First-principles data

elementary step SiI3CH3* + * → SiI2CH3* + I* on Mo(110)
functional: r2SCAN+rVV10//rev-vdW-DF2
remark: the same calculation in rev-vdW-DF2 missed its lab check; it probably has a faster way to split; no saddle, as the path falls straight to the products; a reactant or product has no intact minimum; further bonds break past the saddle
barrier along the proposed path, relative to the gas-phase reactant: -1.29 eV